Calculated properties

MgTa2O6 (P42/mnm), (001) surface, 13.8 Å film by DFT (PBEsol) → electron affinity 4.8 eV
BaScO2I (Cmcm, no. 63), (100) surface plane, 6.0-Å-thick slab by revPBE → electron affinity 3.0 eV
ordered Ga0.5Al0.5N, (100) thin film, ~10 Å slab cut parallel to the {11-20} planes of the hexagonal parent structure by HSE06@PBE → electron affinity 3.2 eV
InS (P63/mmc, no. 194), isolated sheet, N = 3 layers by HSEsol → electron affinity 4.6 eV
Cd2ZnS3 (I-4m2), (100) surface, 8.1 Å film by r²SCAN+D3(BJ) → electron affinity 4.0 eV
open-framework Si (Si24) (Cmcm), (001) surface, 19.0 Å film, hydrogen-capped by DFT (r2SCAN) → electron affinity 3.8 eV
zincblende GaP (F-43m, no. 216), (110) surface plane, 13.5-Å-thick slab by DFT (r2SCAN) → electron affinity 4.4 eV; vs experiment: electron affinity 3.45 eV (single crystal, (110) face, cleaved surface, approximate preliminary value, photoemission)
ThSiO4 (I41/amd, no. 141), (110) surface plane, 7.6-Å-thick slab by HSEsol → electron affinity 2.4 eV
InAlPAs (R3m, no. 160), (11-20) surface plane, 10.3-Å-thick slab by DFT (r2SCAN) → electron affinity 4.2 eV
ZnI2 (P42/nmc, no. 137), isolated sheet, N = 2 layers by SCAN → electron affinity 3.2 eV
wurtzite ZnTe (P63mc, no. 186), (11-20) surface plane, 8.6-Å-thick slab by AM05 → electron affinity 2.9 eV; vs experiment: ZnTe (F-43m): electron affinity 3.5 eV (300 K)
ordered GeS0.5Se0.5, isolated sheet by DFT (PBEsol) → electron affinity 3.5 eV